Compound, Space group, Functional, Result
orthorhombic Hg2Co2O2(SO4)2·H2O, Pbcm, r2SCAN+U, largest sphere-integrated spin magnetisation 2.62 Bohr magnetons; min E(other magnetic orders) − min E(altermagnetic orders) -0.6 meV per magnetic atom
monoclinic HgPuO2(TeO3)2, C2/m, r2SCAN+rVV10, valence-band density-of-states effective mass 14 mₑ; valence-band effective DOS at 300 K 1.4e+21 cm⁻³; E(VB) − E(VB−1) in the spin channel of the valence-band maximum 0.00 eV
tetragonal intermetallic SrMg2Pt2, I4/mmm, DFT-r2SCAN, average QTAIM atomic volume of Sr 18.8 Å3; average QTAIM atomic volume of Mg 6.6 Å3; average QTAIM atomic volume of Pt 37.9 Å3
Ni3Ga, P63/mmc, DFT-r2SCAN, number of electrons in occupied 3d states per Ni atom 8.8; occupied Ni 3d band centre relative to E_F -1.93 eV; number of electrons in occupied 4s states per Ga atom 1.3; occupied Ga 4s band centre relative to E_F -7.52 eV; number of electrons in occupied 4p states per Ga atom 2.6; occupied Ga 4p band centre relative to E_F -4.16 eV
hexagonal intermetallic Pu5Pb4, P6_3/mcm, DFT-r2SCAN, E_form -0.48 eV per atom
tetragonal intermetallic Sc4CoPt3, I4/mmm, DFT-r2SCAN, Co-site μ_spin magnitude (incl. SOC) 1.66 Bohr magnetons; net spin moment with SOC 1.25 μB per formula unit
tetragonal intermetallic CrCo5Ga4, P4/mmm, DFT-r2SCAN, density of electronic states at ε_F 0.38 per eV per atom
rhombohedral intermetallic Zn3Ga4, R-3, DFT-r2SCAN, "ħω_p (intraband, unscreened) 8.67 eV; smallest eigenvalue of the unscreened plasma frequency tensor 7.98 eV; lowest plasmon energy 13.36 eV; −ε_1/ε_2 at 633 nm 3.4; opaque-surface solar absorptance α_sol 7 %; visible light transmission (VLT) through a 10 nm film 10 %"